Simulation summary

We ran HISS+SOC on PtAl$_{4}$Ge(101) (P4/mmm, No. 123) (film 10.3 angstroms in thickness) (remark: doubtful) and found that its work function Φ is 4.0 eV.
When the (11-20) surface of ZrTiB4 (P6/mmm) (9.3 Å film) is calculated with HSE06 hybrid DFT, the work function Φ is 4.2 eV.
When Y$_{3}$AsS$_{2}$(100) (Immm, No. 71) (film 3.9 angstroms in thickness) is calculated with mBEEF, the work function Φ is 2.8 eV.
We ran r2SCAN+rVV10 on L21 Ni$_{2}$CuSb(110) (film 4.2 angstroms in thickness) and found that its work function Φ is 4.6 eV.